First-principles data

With r2SCAN meta-GGA, we obtain for Y2Ni2Ir2P3 (I-4m2) an interband ε2 (3 eV) of 16 and an interband ε2 (5 eV) of 8.8. With r2SCAN meta-GGA, we obtain for La3 N6 W2 (#139) an interband ε2 (3 eV) of 6.0 and an interband ε2 (5 eV) of 7.7. Calculations on O9 Ta2 Te2 (#14) with r2SCAN meta-GGA yield an electrons per atom (filled shells, Ta 5d) of 2.3, a band centre from the valence band top (filled shells, Ta 5d) of -3.67 eV, an electrons per atom (filled shells, Te 5s) of 1.3, a band centre from the valence band top (filled shells, Te 5s) of -7.59 eV, an electrons per atom (filled shells, Te 5p) of 1.8 and a band centre from the valence band top (filled shells, Te 5p) of -3.87 eV. With r2SCAN meta-GGA, we obtain for Cd2 Cs1 Ge2 Rb3 (#6) a nearest neighbours (Cd–Ge) of 2.60 Å, a nearest neighbours (Rb–Ge) of 3.73 Å, a nearest neighbours (Cs–Rb) of 3.78 Å and a nearest neighbours (Rb–Rb) of 3.79 Å.